Simulation summary

formula; space group; case; theory; result
YZr5N6; C2/m; -; MS-PBEl; D(E) averaged from about 0.4 eV below to about 0.4 eV above EF 0.286 states/eV per atom
NbIr; Pmma; iron dopant on a niobium site (site 2 of 2), sublattice concentration 1/12; HSEsol; "D(E) averaged from about 0.4 eV below to about 0.4 eV above EF 0.586 states/eV per atom; spin polarisation in the vicinity of the Fermi level -3.39 %; maximum local spin moment 3.262 μB"
Pd6Sn2Te; P-62m; neutral vacancy on the palladium sublattice (12-fold site), supercell size: 27 atoms; r²SCAN-L; D(E) averaged from about 0.4 eV below to about 0.4 eV above EF 0.388 states/eV per atom
BaMoO3; P6_3/mmc; neutral molybdenum interstitial, supercell size: 40 atoms; optPBE-vdW; D(E) averaged from about 0.4 eV below to about 0.4 eV above EF 0.381 states/eV per atom
Sc3FeSi3; C2/m; cobalt dopant on an iron site, sublattice concentration 1/6; DFT-PBEsol; D(E) averaged from about 0.4 eV below to about 0.4 eV above EF 0.636 states/eV per atom
PtAg3Cu4; Pmm2; Pd substituting for Cu (site 1 of 4), 6.25% Pd; DFT-r2SCAN; D(E) averaged from about 0.4 eV below to about 0.4 eV above EF 0.280 states/eV per atom
Mg3ZrPt2; Pmc21; -; DFT-r2SCAN; D(E) averaged from about 0.4 eV below to about 0.4 eV above EF 0.483 states/eV per atom
Ti3Ag3Au; Cmcm; -; DFT-r2SCAN; D(E) averaged from about 0.4 eV below to about 0.4 eV above EF 0.552 states/eV per atom